First-principles data

An In atom (bonded to 6 O at 2.14 to 2.35 Å) in amorphous InGaZnO_x (In/Ga/Zn molar ratio 5/1/6) (defect-free, quenched sample 6) was studied in r²SCAN with semicore states (remark: such values missed their lab check, which had only other elements; a learned potential made the glass), where its ¹¹⁵In nuclear quadrupole coupling constant (C_Q) equals -90 MHz.
Within r2SCAN meta-GGA, an In atom (neighbours O at 2.07, 2.12, 2.15 and 2.18 Å; H at 1.84 Å; nearest metal Zn at 3.23 Å; 1.84 Å from the defect) at an O vacancy holding two H (charge 0; as two H on metals; the missing O was bonded to 3 In and 1 Zn; nearest metals In at 2.0 Å, In at 2.1 Å, In at 2.4 Å, Zn at 2.7 Å and In at 3.3 Å) in amorphous In-Zn-O with In:Zn = 2:1 (remark: such values missed their lab check, which had only other elements; a learned potential made the glass) is found to have a ¹¹⁵In nuclear quadrupole coupling constant (C_Q) of -65 MHz and an asymmetry parameter η of the electric field gradient tensor of 0.55.
An In atom (bonded to 6 O; 2.49 Å from the defect) at interstitial H (charge -1; as a hydroxyl; nearest metals Zn at 2.3 Å, In at 2.4 Å, In at 2.5 Å, In at 3.0 Å and In at 3.2 Å) in amorphous In-Ga-Zn oxide (In:Ga:Zn = 3:1:1) was studied in HSE06 on r²SCAN geometries (remark: such values missed their lab check, which had only other elements; a learned potential made the glass; it may ionize in a larger cell; metals trap two of the electrons, and in HSE06 such forms are almost never as stable as charge +1), where its ¹¹⁵In nuclear quadrupole coupling constant (C_Q) equals -176 MHz.
An In atom (with a share of the trapped electrons; neighbours O at 2.09, 2.16, 2.27 and 2.50 Å; nearest metal In at 2.92 Å; 1.61 Å from the defect) at an O vacancy holding one H (charge -1; as H on metal; the missing O was bonded to 2 In and 2 Ga; nearest metals In at 1.6 Å, In at 2.1 Å, Ga at 2.2 Å, Ga at 2.3 Å and Zn at 3.4 Å) in amorphous InGaZnO_x (In/Ga/Zn molar ratio 2/3/1) was studied in r2SCAN meta-GGA (remark: such values missed their lab check, which had only other elements; a learned potential made the glass; metals trap two of the electrons, and in HSE06 such forms are almost never as stable as charge +1), where its ¹¹⁵In nuclear quadrupole coupling constant (C_Q) equals -240 MHz and its asymmetry parameter η of the electric field gradient tensor equals 0.56.
An In atom (bonded to 6 O; to 7 O without the defect; 2.42 Å from the defect) at interstitial H (charge -1; as a hydroxyl; nearest metals Ga at 2.2 Å, Zn at 2.3 Å, In at 2.4 Å, In at 3.0 Å and In at 3.0 Å) in amorphous InGaZnO_x (In/Ga/Zn molar ratio 2/1/1) was studied in LAK on r²SCAN geometries (remark: such values missed their lab check, which had only other elements; a learned potential made the glass; it may ionize in a larger cell; metals trap two of the electrons, and in HSE06 such forms are almost never as stable as charge +1; the sign means little, as η is near 1), where its ¹¹⁵In nuclear quadrupole coupling constant (C_Q) equals -158 MHz.
An In atom (bonded to 5 O; 3.98 Å from the defect) at an O vacancy holding one H (charge +1; as H on metal; the missing O was bonded to 1 In and 3 Zn; nearest metals Zn at 1.9 Å, Zn at 1.9 Å, In at 2.4 Å, Zn at 2.8 Å and In at 3.0 Å) in amorphous In-Zn-O with In:Zn = 1:2 was studied in r2SCAN meta-GGA (remark: such values missed their lab check, which had only other elements; a learned potential made the glass; includes a lasting rearrangement of the glass), where its ¹¹⁵In nuclear quadrupole coupling constant (C_Q) equals 225 MHz and its asymmetry parameter η of the electric field gradient tensor equals 0.75.
An In atom (bonded to 6 O; 3.68 Å from the defect) at interstitial H (charge -1; as H on metal; nearest metals Zn at 1.7 Å, In at 2.0 Å, Zn at 2.5 Å, Zn at 3.2 Å and In at 3.3 Å) in amorphous In-Zn-O with In:Zn = 5:1 was studied in r2SCAN meta-GGA (remark: such values missed their lab check, which had only other elements; a learned potential made the glass; usually not the lowest form at this charge; the sign means little, as η is near 1), where its ¹¹⁵In nuclear quadrupole coupling constant (C_Q) equals 158 MHz and its asymmetry parameter η of the electric field gradient tensor equals 0.93.
An In atom (bonded to 5 O; 3.89 Å from the defect) at an O vacancy (charge +2; the missing O was bonded to 4 In; nearest metals In at 2.2 Å, In at 2.4 Å, In at 2.7 Å, In at 2.8 Å and In at 3.5 Å) in amorphous InGaZnO_x (In/Ga/Zn molar ratio 10/1/1) was studied in HSE06 on r²SCAN geometries (remark: such values missed their lab check, which had only other elements; a learned potential made the glass), where its ¹¹⁵In nuclear quadrupole coupling constant (C_Q) equals 239 MHz.
Within HSE06 on r²SCAN geometries, an In atom (bonded to 5 O; 2.96 Å from the defect) at interstitial H (charge -1; as a hydroxyl; nearest metals Zn at 2.3 Å, In at 2.6 Å, In at 2.6 Å, Zn at 2.9 Å and In at 3.0 Å) in amorphous InGaZnO_x (In/Ga/Zn molar ratio 4/1/1) (remark: such values missed their lab check, which had only other elements; a learned potential made the glass; it may ionize in a larger cell; metals trap two of the electrons, and in HSE06 such forms are almost never as stable as charge +1) is found to have a ¹¹⁵In nuclear quadrupole coupling constant (C_Q) of 286 MHz.
An In atom (bonded to 7 O; to 6 O without the defect; 3.76 Å from the defect) at an O vacancy (charge 0; the missing O was bonded to 2 In and 2 Ga; nearest metals Ga at 1.5 Å, Ga at 1.7 Å, In at 2.5 Å, In at 2.7 Å and In at 3.6 Å) in amorphous In-Ga-O with In:Ga = 3:1 was studied in r2SCAN meta-GGA (remark: such values missed their lab check, which had only other elements; a learned potential made the glass), where its ¹¹⁵In nuclear quadrupole coupling constant (C_Q) equals 159 MHz and its asymmetry parameter η of the electric field gradient tensor equals 0.83.
An In atom (bonded to 5 O; 3.45 Å from the defect) at an O vacancy holding one H (charge +1; as H on metal; the missing O was bonded to 1 In and 2 Ga; nearest metals Ga at 1.9 Å, Ga at 1.9 Å, In at 2.4 Å, In at 3.4 Å and Ga at 3.5 Å) in amorphous In-Ga-O with In:Ga = 1:1 was studied in LAK on r²SCAN geometries (remark: such values missed their lab check, which had only other elements; a learned potential made the glass), where its ¹¹⁵In nuclear quadrupole coupling constant (C_Q) equals 153 MHz.
Within r2SCAN meta-GGA, an In atom (bonded to 6 O and 1 H; to 6 O without the defect; 1.94 Å from the defect) at interstitial H (charge -1; as H on metal; nearest metals In at 1.9 Å, In at 1.9 Å, Ga at 2.6 Å, In at 3.2 Å and Ga at 3.3 Å) in amorphous In-Ga-O with In:Ga = 2:1 (remark: such values missed their lab check, which had only other elements; a learned potential made the glass; usually not the lowest form at this charge; includes a lasting rearrangement of the glass) is found to have a ¹¹⁵In nuclear quadrupole coupling constant (C_Q) of -125 MHz and an asymmetry parameter η of the electric field gradient tensor of 0.76.
An In atom (bonded to 4 O at 2.02 to 2.13 Å) in amorphous In2O3 (a-In2O3) (defect-free, quenched sample 6) was studied in LAK on r²SCAN geometries (remark: such values missed their lab check, which had only other elements; a learned potential made the glass), where its ¹¹⁵In nuclear quadrupole coupling constant (C_Q) equals 175 MHz.
An In atom (bonded to 6 O; to 7 O without the defect; 2.60 Å from the defect) at interstitial H (charge +1; as a hydroxyl; nearest metals In at 2.6 Å, In at 2.6 Å, In at 2.6 Å, Zn at 2.7 Å and Zn at 3.0 Å) in a-InGaZnO4 cooled at a rate of 3 × 10¹² K/s was studied in HSE06 on r²SCAN geometries (remark: such values missed their lab check, which had only other elements; a learned potential made the glass), where its ¹¹⁵In nuclear quadrupole coupling constant (C_Q) equals -161 MHz.
Within LAK on r²SCAN geometries, an In atom (bonded to 6 O at 2.13 to 2.32 Å) in amorphous In-Zn-O with In:Zn = 1:1 (defect-free, quenched sample 7) (remark: such values missed their lab check, which had only other elements; a learned potential made the glass) is found to have a ¹¹⁵In nuclear quadrupole coupling constant (C_Q) of -150 MHz.
Within LAK on r²SCAN geometries, an In atom (bonded to 5 O at 2.08 to 2.27 Å) in amorphous InGaZnO_x (In/Ga/Zn molar ratio 1/2/1) (defect-free, quenched sample 7) (remark: such values missed their lab check, which had only other elements; a learned potential made the glass) is found to have a ¹¹⁵In nuclear quadrupole coupling constant (C_Q) of -160 MHz.
An In atom (bonded to 5 O; 2.97 Å from the defect) at interstitial H (charge +1; as a hydroxyl; nearest metals Ga at 2.2 Å, Zn at 2.4 Å, Zn at 2.6 Å, Ga at 2.9 Å and In at 2.9 Å) in amorphous InGaZnO_x (In/Ga/Zn molar ratio 2/1/3) was studied in LAK on r²SCAN geometries (remark: such values missed their lab check, which had only other elements; a learned potential made the glass), where its ¹¹⁵In nuclear quadrupole coupling constant (C_Q) equals 171 MHz.
Within r²SCAN with semicore states, an In atom (bonded to 5 O at 2.07 to 2.19 Å) in amorphous InGaZnO_x (In/Ga/Zn molar ratio 1/1/4) (defect-free, quenched sample 5) (remark: such values missed their lab check, which had only other elements; a learned potential made the glass) is found to have a ¹¹⁵In nuclear quadrupole coupling constant (C_Q) of 113 MHz.
An In atom (bonded to 5 O; to 6 O without the defect; 2.53 Å from the defect) at an O vacancy (charge 0; the missing O was bonded to 1 In and 3 Zn; nearest metals Zn at 1.5 Å, Zn at 2.0 Å, Zn at 2.4 Å, In at 2.5 Å and Zn at 3.1 Å) in amorphous In-Zn-O with In:Zn = 1:5 was studied in HSE06 on r²SCAN geometries (remark: such values missed their lab check, which had only other elements; a learned potential made the glass), where its ¹¹⁵In nuclear quadrupole coupling constant (C_Q) equals 249 MHz.
Within HSE06 on r²SCAN geometries, an In atom (bonded to 6 O; 3.97 Å from the defect) at an O vacancy holding one H (charge -1; as H on metal; the missing O was bonded to 1 In, 1 Ga and 1 Zn; nearest metals In at 1.9 Å, Ga at 2.0 Å, Zn at 2.4 Å, In at 2.5 Å and Ga at 3.0 Å) in amorphous In-Ga-Zn oxide (In:Ga:Zn = 3:2:1) (remark: such values missed their lab check, which had only other elements; a learned potential made the glass; it may ionize in a larger cell; metals trap two of the electrons, and in HSE06 such forms are almost never as stable as charge +1; includes a lasting rearrangement of the glass; the sign means little, as η is near 1) is found to have a ¹¹⁵In nuclear quadrupole coupling constant (C_Q) of -219 MHz.
Within LAK on r²SCAN geometries, an In atom (bonded to 5 O at 2.10 to 2.24 Å) in amorphous In-Zn-O with In:Zn = 1:3 (defect-free, quenched sample 6) (remark: such values missed their lab check, which had only other elements; a learned potential made the glass) is found to have a ¹¹⁵In nuclear quadrupole coupling constant (C_Q) of 91 MHz.